Simulation summary

Ba3PuTe4 [#65] by r2SCAN+rVV10 => V/N 40.1 Å³ per atom